{"compound": "LaZrPd₆", "space_group": "P4/mmm", "system": "[100] axis strained uniaxially by +0.75%", "method": "HSE06 hybrid DFT", "mean density of states in a window of roughly ±0.2 eV centred on EF [states/eV per atom]": 0.160}
{"compound": "CoNiGeSi", "space_group": "Pm", "system": "under biaxial strain of +1% in the (001) plane", "method": "LAK", "mean density of states in a window of roughly ±0.2 eV centred on EF [states/eV per atom]": 0.286}